First-principles data

At the r²SCAN level, the (201) surface of trirutile Al2TeO6 shows a specific surface energy of 1.7 J/m^2.
At the r²SCAN+rVV10 level, the (0001) surface of 2H-NbS2 shows a specific surface energy of 0.2 J/m^2.
According to r²SCAN, the (112) surface of Ta3TiLiN5 in Cmcm has a specific surface energy of 2.3 J/m^2.
At the r²SCAN+rVV10 level, the (0001) surface of Pd2Te3S in P63mc shows a specific surface energy of 0.3 J/m^2.
At the r²SCAN level, the (121) surface of Rh3ErSi2 in Imma shows a specific surface energy of 2.0 J/m^2.
At the r²SCAN+rVV10 level, the (001) surface of SnGa2ZnRu4 in P4/mmm shows a specific surface energy of 2.3 J/m^2.
At the r²SCAN level, the (11-20) surface of ErMgPd in P-62m (another cut) shows a specific surface energy of 1.1 J/m^2.
At the r²SCAN+rVV10 level, the (010) surface of Al5As3S3 in Pna21 shows a specific surface energy of 0.7 J/m^2.
At the r²SCAN+rVV10 level, the (0001) surface of W9Nb4Se26 in P-62c shows a specific surface energy of 0.2 J/m^2.
According to r²SCAN, the (-121) surface of La5NSe4 in P-1 has a specific surface energy of 0.6 J/m^2.
According to r²SCAN, the (110) surface of SnGe25Si14 in P-4 has a specific surface energy of 1.3 J/m^2.
At the r²SCAN level, the (101) surface of Ag11Be2Al11Te24 in C2 shows a specific surface energy of 0.5 J/m^2.
According to r²SCAN, the (100) surface of ZrTaC in F-43m has a specific surface energy of 2.0 J/m^2.
According to PBEsol, the (210) surface of Ni2V3Si in Fd-3m (spin-unpolarized) has a specific surface energy of 2.6 J/m^2.
At the r²SCAN level, the (31-1) surface of Sn2Pd2Ir2Hf4SbAs in C2 (remark: may be polar) shows a specific surface energy of 1.8 J/m^2.
At the r²SCAN level, the (11-24) surface of CuPtCa2As2 in P-6m2 shows a specific surface energy of 0.9 J/m^2.